Simulation summary

Compound & Symmetry & Case & Functional & Remark & Result \\
\hline
Al$_3$AsSb$_2$ & P6$_3$mc, #186 & neutral Al antisite on the As site, 48-atom host supercell & HSE06 hybrid DFT & doubtful: the moment doesn't fit the electron count, so bands are partly filled on this k-mesh & calculated largest energy gap near the Fermi level 0.310 eV; calculated occupied-unoccupied gap 0.000 eV; total spin magnetic moment of the cell 1 μ_B; largest atomic spin magnetic moment 0.087 μ_B \\
Ta3W2Mo & Cmmm & Ag substituting for Mo, 25% Ag & HSEsol & - & DOS near E$_F$ (about ±0.4 eV) 0.510 states/eV per atom \\
Ba$_2$VO$_4$ & I4/mmm, #139 & - & HSE06 hybrid DFT & - & calculated energy band gap 2.15 eV \\
TaNb$_3$C$_2$ (100) surface & Pmn2$_1$, #31 & t$_{film}$ = 9.2 Å & r²SCAN+SOC & doubtful: it includes the strain energy of another functional's geometry & surface energy γ 3.34 J m-2 \\
Fr$_2$GeAs$_2$ & C2/c, #15 & neutral Ge antisite on the As site, 30-atom host supercell & r2SCAN meta-GGA & - & average outward breathing displacement of the defect's nearest neighbours -0.009 angstrom; maximum atomic displacement in the host lattice 0.083 angstrom \\
ZrTi$_3$Pt$_4$Si$_4$ & Pm, #6 & neutral Pt-site vacancy (site 3 of 4), 24-atom cell, chemical potentials of the pure elements & PET-MAD-S 1.6 (machine-learned potential) & - & formation energy E$_f$ 2.99 eV \\
Si$_5$C$_3$ & P3m1, #156 & neutral Li in an interstitial position, in the silicon-rich limit, using a cell of 32 atoms & r²SCAN+rVV10 & doubtful: it includes the strain energy of another functional's geometry & formation energy E$_f$ 0.56 eV \\
In$_3$AlSb$_4$ (11-20) surface & P3m1, #156 & t$_{film}$ = 11.3 Å & r²SCAN+rVV10 & - & ionization potential 4.97 eV \\
Hf$_6$InN (11-20) surface & R-3, #148 & t$_{film}$ = 12.6 Å & DFT (PBEsol) & - & surface energy γ 2.09 J m-2 \\
ZrIrP & Pnma, #62 & - & DFT (PBEsol) & without LO-TO splitting & top zone-centre optical mode 396 cm⁻¹ \\
W$_3$Mo$_2$S$_{10}$ & Cm, #8 & - & rVV10 & doubtful & average electron effective mass 0.71 mₑ \\
SnGe3 & Imm2 & (110) surface, 11.9 Å film, hydrogen-capped & r²SCAN+SOC & - & calculated smallest direct gap 0.663 eV \\